We ran r2SCAN on the niobium germanide Nb$_7$Ge in #63 and found that its heat of formation is -0.13 eV per atom.